Relaxed structures from a DFT study of one Ta atom on free-standing pristine monolayer h-BN, at 6% biaxial tension

They can include metastable forms and reference structures, such as a clean host or a free molecule. Learned potentials proposed many of the starting structures, and made any amorphous part.

A slab (B36N36Ta, net moment 1 μB), relaxed in r2SCAN+rVV10:
73
Lattice="15.8962 0 0 -7.9481 13.7665 0 0 0 14" pbc="T T F"
N 1.359 0.739 6.076
N 14.535 0.74 6.073
N 3.99 0.762 6.092
N 6.628 0.763 6.096
N 9.266 0.763 6.096
N 11.904 0.762 6.092
B 2.679 1.533 6.102
B 5.309 1.53 6.097
B 7.947 1.529 6.098
B 10.585 1.53 6.097
B 13.215 1.533 6.1
N -0.001 3.117 6.125
N 2.653 3.058 6.113
N 5.301 3.058 6.102
N 7.947 3.058 6.101
N 10.592 3.058 6.102
N 13.241 3.058 6.112
B -1.316 3.842 6.11
B 1.314 3.842 6.111
B 3.974 3.823 6.107
B 6.623 3.823 6.103
B 9.27 3.823 6.102
B 11.92 3.823 6.106
N -1.329 5.369 6.099
N 1.327 5.369 6.1
N 3.974 5.353 6.104
N 6.623 5.351 6.105
N 9.271 5.351 6.104
N 11.92 5.353 6.103
B -2.65 6.122 6.1
B -0.001 6.127 6.099
B 2.648 6.122 6.101
B 5.297 6.114 6.105
B 7.947 6.114 6.106
B 10.597 6.114 6.104
N -2.651 7.65 6.099
N 2.648 7.65 6.1
N 5.297 7.645 6.104
N 7.947 7.644 6.109
N 10.597 7.645 6.104
N -0.001 7.654 6.098
B -3.972 8.408 6.101
B -1.325 8.414 6.098
B 1.322 8.413 6.098
B 3.97 8.408 6.101
B 6.621 8.404 6.109
B 9.273 8.404 6.108
N -3.969 9.936 6.097
N -1.324 9.942 6.095
N 1.322 9.942 6.095
N 3.967 9.936 6.097
N 6.621 9.937 6.112
N 9.273 9.937 6.111
B -5.286 10.696 6.096
B -2.644 10.703 6.094
B -0.001 10.706 6.095
B 2.641 10.703 6.094
B 5.283 10.696 6.096
B 7.947 10.682 6.126
N -5.269 12.217 6.075
N -2.639 12.233 6.092
N -0.001 12.235 6.095
N 2.637 12.233 6.091
N 5.266 12.218 6.074
N 7.947 12.238 6.118
B -6.571 12.992 6.066
B -3.954 12.994 6.086
B -1.32 13 6.094
B 1.317 13 6.094
B 3.952 12.994 6.085
B 6.569 12.992 6.065
B -0.002 1.584 6.308
Ta -0.004 0.097 7.935

A slab (B36N36Ta, net moment 3 μB), relaxed in r2SCAN+rVV10:
73
Lattice="15.8962 0 0 -7.9481 13.7665 0 0 0 14" pbc="T T F"
N 1.335 0.731 5.934
N 3.979 0.741 5.931
N 6.624 0.743 5.934
N 9.27 0.743 5.934
N 11.915 0.741 5.931
N 14.557 0.731 5.934
B 2.659 1.503 5.933
B 5.302 1.508 5.933
B 7.947 1.509 5.934
B 10.591 1.508 5.933
B 13.235 1.503 5.933
N -0.002 3.039 5.883
N 2.665 3.035 5.934
N 5.303 3.038 5.935
N 7.947 3.038 5.935
N 10.59 3.038 5.935
N 13.229 3.035 5.934
B 3.981 3.803 5.936
B 6.624 3.804 5.935
B 9.269 3.804 5.935
B 11.912 3.803 5.936
N -1.331 5.349 5.933
N 3.976 5.335 5.937
N 6.623 5.333 5.936
N 9.27 5.333 5.936
N 11.917 5.335 5.937
N 1.328 5.35 5.933
B -2.655 6.106 5.936
B -0.001 6.11 5.932
B 2.652 6.106 5.936
B 5.298 6.099 5.936
B 7.947 6.098 5.936
B 10.595 6.099 5.936
N -2.653 7.633 5.935
N -0.002 7.634 5.931
N 2.65 7.633 5.935
N 5.298 7.629 5.936
N 7.947 7.628 5.936
N 10.595 7.628 5.936
B -3.977 8.394 5.935
B -1.328 8.397 5.933
B 1.325 8.397 5.933
B 3.974 8.394 5.935
B 6.622 8.392 5.936
B 9.271 8.392 5.936
N -3.975 9.922 5.935
N -1.326 9.924 5.934
N 1.323 9.924 5.934
N 3.972 9.922 5.935
N 6.621 9.921 5.936
N 9.272 9.921 5.936
B -5.299 10.684 5.935
B -2.651 10.687 5.934
B -0.002 10.688 5.933
B 2.648 10.687 5.934
B 5.296 10.684 5.935
B 7.947 10.685 5.937
N -5.296 12.211 5.935
N -2.649 12.215 5.934
N -0.002 12.216 5.934
N 2.646 12.215 5.934
N 5.293 12.211 5.935
N 7.947 12.213 5.937
B -6.62 12.974 5.936
B -3.973 12.977 5.933
B -1.325 12.981 5.933
B 1.322 12.981 5.933
B 3.97 12.977 5.933
B 6.617 12.974 5.936
B -0.002 1.48 5.972
B -1.351 3.818 5.969
B 1.347 3.818 5.971
Ta 0.014 3.018 8.117

A slab (B36N36Ta, net moment 3 μB), relaxed in r2SCAN+rVV10:
73
Lattice="15.8962 0 0 -7.9481 13.7665 0 0 0 14" pbc="T T F"
N 1.315 0.77 5.883
N 3.981 0.766 5.933
N 6.619 0.769 5.935
N 9.263 0.77 5.935
N 11.906 0.769 5.935
N 14.544 0.766 5.934
B 5.298 1.534 5.936
B 7.94 1.535 5.935
B 10.585 1.535 5.936
B 13.228 1.534 5.936
N -0.015 3.082 5.934
N 2.644 3.081 5.934
N 5.292 3.066 5.938
N 7.939 3.065 5.936
N 10.586 3.065 5.936
N 13.233 3.067 5.938
B -1.339 3.837 5.936
B 1.315 3.842 5.933
B 3.968 3.837 5.936
B 6.615 3.83 5.937
B 9.263 3.83 5.936
B 11.911 3.83 5.937
N -1.337 5.365 5.935
N 1.315 5.366 5.932
N 3.966 5.365 5.935
N 6.614 5.36 5.936
N 9.263 5.359 5.936
N 11.911 5.36 5.936
B -2.661 6.126 5.936
B -0.012 6.128 5.933
B 2.641 6.128 5.933
B 5.29 6.126 5.936
B 7.938 6.124 5.936
B 10.587 6.124 5.936
N -2.659 7.654 5.935
N -0.01 7.655 5.934
N 2.639 7.655 5.934
N 5.288 7.654 5.935
N 7.938 7.652 5.936
N 10.588 7.652 5.936
B -3.983 8.416 5.935
B -1.335 8.418 5.934
B 1.315 8.419 5.934
B 3.964 8.418 5.934
B 6.612 8.416 5.936
B 9.263 8.417 5.937
N -3.98 9.943 5.935
N -1.333 9.947 5.934
N 1.315 9.948 5.934
N 3.962 9.947 5.934
N 6.61 9.943 5.935
N 9.263 9.944 5.938
B -5.304 10.705 5.936
B -2.657 10.709 5.933
B -0.009 10.712 5.934
B 2.638 10.712 5.934
B 5.286 10.709 5.933
B 7.933 10.705 5.936
N -5.297 12.229 5.933
N -2.654 12.239 5.931
N -0.008 12.241 5.934
N 2.637 12.241 5.934
N 5.283 12.239 5.932
N 7.926 12.229 5.934
B -3.974 13.001 5.932
B -1.33 13.006 5.933
B 1.315 13.007 5.934
B 3.959 13.006 5.933
B 6.603 13.001 5.933
B -0.035 1.549 5.972
B 2.664 1.549 5.969
B -6.633 12.979 5.97
Ta 1.294 0.774 8.117

A slab (B36N36Ta, net moment 3 μB), relaxed in r2SCAN+rVV10:
73
Lattice="15.8962 0 0 -7.9481 13.7665 0 0 0 14" pbc="T T F"
N 6.713 0.772 6.226
N 9.25 0.773 6.241
N 11.788 0.772 6.24
B 7.974 1.553 6.242
B 10.521 1.554 6.246
N -2.494 12.212 6.238
N 0.031 12.214 6.239
N 2.568 12.213 6.239
N 5.083 12.2 6.223
B -1.23 12.996 6.228
B 1.299 12.996 6.239
B 3.827 12.99 6.226
N 4.205 0.772 6.327
N 14.314 0.769 6.328
B 5.436 1.551 6.255
B 13.056 1.552 6.275
N -0.108 3.081 6.341
N 5.349 3.085 6.289
N 7.951 3.092 6.262
N 10.545 3.092 6.261
N 13.147 3.084 6.272
B 4.003 3.83 6.336
B -1.411 3.853 6.281
B 6.638 3.859 6.279
B 9.245 3.865 6.27
B 11.853 3.86 6.268
N 1.304 5.305 6.334
N 3.97 5.349 6.309
N -1.374 5.359 6.286
N 6.618 5.387 6.292
N 9.247 5.398 6.288
N 11.877 5.386 6.279
B -2.689 6.128 6.282
B -0.027 6.083 6.301
B 2.632 6.082 6.315
B 5.285 6.123 6.296
B 7.931 6.163 6.299
B 10.562 6.162 6.292
N -2.661 7.642 6.282
N -0.016 7.608 6.286
N 2.617 7.608 6.294
N 5.261 7.642 6.294
N 7.921 7.693 6.318
N 10.575 7.691 6.31
B -3.974 8.413 6.293
B -1.329 8.381 6.277
B 1.301 8.37 6.282
B 3.929 8.378 6.286
B 6.575 8.419 6.306
B 9.247 8.481 6.342
N -3.93 9.923 6.296
N -1.302 9.907 6.263
N 1.3 9.902 6.263
N 3.899 9.902 6.268
N 6.533 9.931 6.317
B -2.588 10.682 6.266
B 0.007 10.677 6.254
B 2.593 10.673 6.254
B 5.186 10.672 6.27
B 6.332 12.938 6.323
B -3.728 12.991 6.333
B 1.313 3.777 6.4
N 9.253 10.02 6.406
B -5.217 10.708 6.394
B 7.823 10.745 6.439
B -0.334 1.624 6.527
N 2.706 3.046 6.456
N -4.968 12.191 6.497
N 7.563 12.212 6.587
B 2.979 1.553 6.726
B -5.843 13.046 7.195
N 2.115 0.677 7.468
Ta -7.683 13.754 7.777

A slab (B36N36Ta, net moment 3 μB), relaxed in r2SCAN+rVV10:
73
Lattice="15.8962 0 0 -7.9481 13.7665 0 0 0 14" pbc="T T F"
Ta -7.9 13.759 6.255
B -0.019 2.062 6.811
N 1.894 0.734 6.904
B -6.021 13.098 6.945
B 2.921 1.604 7.383
N 0.027 3.267 7.44
N 14.258 0.502 7.513
N 2.745 3.122 7.533
B 1.422 3.917 7.541
B -5.251 10.708 7.548
N 7.515 12.14 7.47
N -5.036 12.207 7.461
N 4.173 0.801 7.614
B 13.133 1.426 7.594
N 13.233 3.043 7.588
B 11.907 3.819 7.628
B -1.389 3.896 7.573
B 4.049 3.87 7.624
N -1.356 5.385 7.632
N 1.355 5.391 7.628
N 4.002 5.376 7.649
N 9.277 5.376 7.644
N 11.91 5.362 7.635
B -2.682 6.138 7.641
B -0.009 6.128 7.637
B 2.671 6.133 7.65
B 7.956 6.147 7.646
B 10.586 6.139 7.636
N -2.665 7.649 7.647
N 7.936 7.669 7.636
N 10.586 7.672 7.626
B -3.983 8.415 7.636
B 9.253 8.459 7.609
N -3.952 9.93 7.628
N 9.247 9.994 7.56
B 7.806 10.703 7.561
B -3.784 13.005 7.602
N 11.8 0.721 7.686
N 6.7 0.775 7.686
N 9.251 0.757 7.683
B 7.98 1.543 7.679
B 10.547 1.518 7.677
B 5.427 1.562 7.667
N 5.37 3.097 7.653
N 7.977 3.081 7.667
N 10.588 3.063 7.653
B 9.283 3.843 7.655
B 6.668 3.857 7.66
N 6.645 5.379 7.655
B 5.314 6.128 7.658
N -0.02 7.631 7.653
N 2.623 7.627 7.664
N 5.27 7.629 7.665
B -1.343 8.398 7.654
B 1.296 8.385 7.665
B 3.929 8.369 7.672
B 6.58 8.394 7.657
N -1.328 9.918 7.663
N 1.274 9.9 7.677
N 3.87 9.863 7.689
N 6.518 9.883 7.662
B 5.151 10.606 7.701
B -2.62 10.693 7.653
B -0.021 10.681 7.675
B 2.568 10.654 7.69
N 5.01 12.088 7.745
N -2.539 12.226 7.671
N -0.003 12.213 7.683
N 2.53 12.184 7.698
B 6.244 12.811 7.672
B 3.799 12.933 7.714
B -1.264 13.001 7.685
B 1.275 12.981 7.688

A slab (B36N36Ta, net moment 3 μB), relaxed in r2SCAN+rVV10:
73
Lattice="15.8962 0 0 -7.9481 13.7665 0 0 0 14" pbc="T T F"
B 0 2.577 6.2
Ta -0.001 0.599 6.304
N -0.001 3.416 7.311
N 1.521 0.577 7.611
N 14.372 0.577 7.61
B -1.379 3.951 7.622
B 1.376 3.951 7.623
B 2.698 1.485 7.676
B 13.196 1.485 7.675
N 2.652 3.072 7.682
N 13.241 3.072 7.68
B 3.975 3.817 7.74
B 11.918 3.817 7.738
N 4.023 0.739 7.753
N 6.636 0.747 7.77
N 9.258 0.747 7.77
N 11.87 0.739 7.753
B 5.322 1.513 7.761
B 7.947 1.515 7.769
B 10.571 1.513 7.761
N 5.305 3.046 7.755
N 7.947 3.043 7.766
N 10.588 3.046 7.755
B 6.623 3.808 7.764
B 9.27 3.808 7.764
N 6.625 5.336 7.768
N 9.269 5.336 7.767
N -1.36 5.433 7.772
N 1.357 5.433 7.773
N 3.982 5.355 7.767
N 11.912 5.355 7.765
B 5.303 6.103 7.773
B 7.947 6.096 7.77
B 10.59 6.103 7.771
B -2.678 6.153 7.785
B -0.002 6.168 7.773
B 2.675 6.153 7.787
N 5.299 7.629 7.78
N 7.947 7.621 7.773
N 10.595 7.628 7.779
N -2.659 7.66 7.79
N -0.002 7.67 7.789
N 2.656 7.66 7.792
B -3.976 8.396 7.786
B -1.331 8.419 7.79
B 1.328 8.419 7.791
B 3.974 8.396 7.787
B 6.623 8.381 7.777
B 9.271 8.381 7.776
N -3.958 9.904 7.788
N -1.322 9.934 7.788
N 1.319 9.934 7.789
N 3.955 9.904 7.789
N 6.616 9.902 7.775
N 9.277 9.902 7.774
B -5.269 10.641 7.791
B 5.266 10.642 7.792
B -2.639 10.685 7.788
B -0.001 10.698 7.786
B 2.636 10.685 7.788
B 7.947 10.657 7.761
N -5.229 12.135 7.799
N 5.226 12.135 7.8
N -2.626 12.21 7.782
N -0.001 12.221 7.78
N 2.623 12.21 7.782
N 7.947 12.188 7.761
B -6.512 12.887 7.764
B 6.508 12.888 7.764
B -3.934 12.961 7.779
B -1.314 12.986 7.777
B 1.311 12.986 7.777
B 3.931 12.961 7.779

A slab (B36N36Ta, net moment 3 μB), relaxed in r2SCAN+rVV10:
73
Lattice="15.8962 0 0 -7.9481 13.7665 0 0 0 14" pbc="T T F"
N 1.341 0.761 5.932
N 3.979 0.764 5.934
N 6.622 0.764 5.934
N 9.266 0.764 5.935
N 11.904 0.761 5.933
N 14.57 0.765 5.883
B 2.657 1.529 5.935
B 5.3 1.53 5.935
B 7.945 1.53 5.935
B 10.587 1.529 5.936
N 0.004 3.076 5.933
N 2.652 3.061 5.937
N 5.299 3.059 5.936
N 7.946 3.059 5.936
N 10.593 3.061 5.937
N 13.241 3.076 5.933
B -1.326 3.836 5.932
B 1.327 3.832 5.935
B 3.974 3.825 5.936
B 6.622 3.824 5.936
B 9.27 3.825 5.936
B 11.917 3.832 5.936
N -1.326 5.36 5.931
N 1.326 5.359 5.934
N 3.974 5.355 5.936
N 6.622 5.354 5.936
N 9.271 5.354 5.936
N 11.919 5.359 5.934
B -2.652 6.123 5.933
B 0 6.123 5.933
B 2.65 6.12 5.935
B 5.298 6.118 5.935
B 7.947 6.118 5.936
B 10.595 6.12 5.935
N 2.648 7.648 5.934
N 5.297 7.647 5.936
N 7.947 7.647 5.936
N 10.597 7.648 5.934
N -2.651 7.65 5.933
N -0.001 7.65 5.933
B -3.975 8.413 5.934
B -1.326 8.414 5.933
B 1.323 8.413 5.934
B 3.972 8.411 5.935
B 6.622 8.412 5.936
B 9.273 8.411 5.935
N -3.973 9.941 5.933
N -1.326 9.943 5.933
N 1.322 9.941 5.933
N 3.969 9.938 5.934
N 6.622 9.939 5.937
N 9.276 9.938 5.934
B -5.297 10.704 5.933
B -2.65 10.707 5.933
B -0.002 10.707 5.933
B 2.645 10.704 5.933
B 5.293 10.7 5.935
B 7.952 10.7 5.935
N -5.294 12.234 5.931
N -2.649 12.236 5.933
N -0.003 12.236 5.933
N 2.642 12.234 5.931
N 5.285 12.224 5.933
N 7.959 12.224 5.933
B -6.614 12.995 5.932
B -3.971 13.001 5.932
B -1.326 13.002 5.934
B 1.319 13.001 5.933
B 3.962 12.996 5.932
B 0.023 1.544 5.97
B 13.221 1.544 5.971
B 6.622 12.974 5.97
Ta 14.57 0.766 8.117

A slab (B36N36Ta, net moment 1 μB), relaxed in r2SCAN+rVV10:
73
Lattice="15.8962 0 0 -7.9481 13.7665 0 0 0 14" pbc="T T F"
N 1.373 0.736 6.126
N 11.888 0.748 6.072
N 14.531 0.747 6.075
N 3.987 0.76 6.097
N 6.623 0.764 6.096
N 9.262 0.763 6.093
B 2.659 1.513 6.11
B 5.3 1.528 6.097
B 7.941 1.53 6.097
B 10.58 1.522 6.092
B 13.211 1.488 6.064
N -0.005 3.103 6.077
N 2.649 3.065 6.111
N 5.298 3.061 6.1
N 7.944 3.061 6.1
N 10.591 3.061 6.108
N 13.247 3.059 6.116
B 1.341 3.849 6.101
B 3.972 3.825 6.103
B 6.618 3.826 6.1
B 9.263 3.828 6.104
B 11.9 3.836 6.123
B -1.308 3.875 6.063
N -1.327 5.391 6.072
N 1.329 5.37 6.089
N 3.973 5.358 6.098
N 6.62 5.356 6.1
N 9.268 5.356 6.104
N 11.916 5.357 6.108
B -2.653 6.136 6.092
B 0.002 6.141 6.082
B 2.654 6.128 6.093
B 5.296 6.12 6.098
B 7.942 6.121 6.101
B 10.589 6.124 6.104
N 5.296 7.649 6.096
N 7.944 7.649 6.1
N -2.654 7.657 6.093
N 0 7.66 6.088
N 2.649 7.654 6.092
N 10.593 7.65 6.1
B -3.979 8.418 6.097
B -1.326 8.421 6.09
B 1.325 8.419 6.09
B 3.972 8.413 6.093
B 6.62 8.413 6.098
B 9.268 8.416 6.1
N -3.974 9.942 6.095
N -1.326 9.945 6.091
N 1.322 9.944 6.09
N 3.969 9.939 6.092
N 6.619 9.94 6.098
N 9.27 9.942 6.1
B -5.297 10.706 6.097
B -2.65 10.708 6.094
B -0.003 10.708 6.091
B 2.644 10.703 6.09
B 5.292 10.697 6.093
B 7.945 10.708 6.103
N -5.289 12.227 6.097
N -2.646 12.234 6.094
N -0.003 12.236 6.091
N 2.639 12.23 6.088
N 5.286 12.224 6.089
N 7.943 12.234 6.111
B -6.605 13.001 6.11
B -3.969 12.998 6.096
B -1.326 13.001 6.094
B 1.316 12.998 6.09
B 3.955 12.988 6.082
B 6.609 12.974 6.101
B 0.047 1.502 6.31
Ta -1.243 2.247 7.937

A slab (B36N36Ta, net moment 3 μB), relaxed in r2SCAN+rVV10:
73
Lattice="15.8962 0 0 -7.9481 13.7665 0 0 0 14" pbc="T T F"
N 11.848 5.465 6.24
N -1.401 5.558 6.223
B 10.538 6.171 6.245
B -2.713 6.25 6.225
N -2.67 7.73 6.237
N 10.578 7.663 6.24
B -3.982 8.437 6.237
B 9.265 8.378 6.24
N -3.94 9.926 6.237
N 9.311 9.86 6.224
B -5.248 10.627 6.226
N -5.2 12.114 6.237
N 4.012 0.736 6.295
N 6.622 0.777 6.282
N 9.243 0.804 6.286
N 11.849 0.847 6.341
B 5.298 1.528 6.292
B 7.919 1.558 6.282
B 10.529 1.589 6.282
N 5.25 3.056 6.309
N 7.897 3.081 6.279
N 10.526 3.132 6.272
N 13.113 3.28 6.329
B 3.902 3.811 6.341
B 6.567 3.832 6.291
B 9.207 3.865 6.268
B 11.806 3.977 6.276
B -1.416 4.107 6.324
N 1.288 5.436 6.316
N 3.921 5.354 6.317
N 6.571 5.353 6.287
N 9.217 5.382 6.26
B 5.251 6.11 6.297
B 7.898 6.121 6.268
B -0.026 6.233 6.269
B 2.619 6.156 6.304
N 5.267 7.635 6.289
N 7.92 7.628 6.26
N -0.003 7.732 6.266
N 2.635 7.683 6.291
B 3.962 8.421 6.294
B 6.6 8.382 6.277
B -1.324 8.478 6.252
B 1.331 8.469 6.283
N 3.975 9.947 6.306
N 6.625 9.885 6.287
N -1.303 9.983 6.261
N 1.343 9.99 6.291
B 7.997 10.577 6.253
B -2.62 10.716 6.252
B 0.025 10.748 6.279
B 2.672 10.739 6.313
B 5.307 10.678 6.334
N 8.056 12.033 6.327
N -2.608 12.234 6.261
N 0.026 12.269 6.284
N 2.681 12.278 6.333
B -6.492 12.792 6.333
B -3.922 12.96 6.265
B -1.3 13.02 6.275
B 1.341 13.041 6.3
B 2.688 1.457 6.394
N 2.571 3.036 6.406
B 1.229 3.913 6.438
B 4.009 13.034 6.399
N 1.53 0.5 6.499
B 12.998 1.771 6.527
N 5.338 12.194 6.455
N -0.172 3.404 6.588
B 6.768 12.703 6.727
B 0.351 0.83 7.197
N 15.042 0.122 7.469
Ta -1.182 2.068 7.777
